First-principles data

Within r2SCAN ΔSCF on r2SCAN+rVV10 geometries, a C atom (in C4H11NSi; bonded to 2 H, N and C; one of 2 alike) of the adsorbed product of the step O-SiH2(NEt2)* + H → O-SiH(NEt2)* + H2 (earlier: SiH2(NEt2)2 binds at O-H and loses NEt2 as HNEt2) on α-cristobalite SiO2(101) slab with single (Q3) silanols at a coverage of 4.9 nm⁻² (0.61 nm⁻² coverage) (remark: not checked against measurements; the product may have lower forms) is found to have a C 1s XPS binding-energy shift from gaseous BDEAS C bonded to 2 H, N and C of 0.02 eV. Within r2SCAN meta-GGA, the recoil ejection of AlF3 from the surface of fluorinated α-Al2O3(0001), 15.3 F nm⁻² in bridging sites (whole-group outward normal kick of AlF3 (shared ligands counted), surface bonds 3 Al-O + 3 F-Al, Al depth 0.84 Å below the highest atom, 1.37 nm² cell at 0 K) is found to have a ⟨d(Al-O)⟩ to the surface before the kick of 1.92 Å, a ⟨d(F-Al)⟩ to the surface before the kick of 1.84 Å, a mean d_Al-F within the group before the kick of 1.76 Å, a Q_Bader(group) before recoil of -0.06 e, a pre-kick Bader charge of the kicked Al of 2.52 e and an average net atomic charge (Bader) per Al atom bonded to it before the recoil is applied of 2.53 e.